Calculated properties

We ran MACE-MPA-0+D3(BJ) (machine-learned potential) on Mg2SeS (P4/mmm) and found that its formation energy referenced to the Fm-3m phases of MgSe and MgS is 25.97 meV/atom.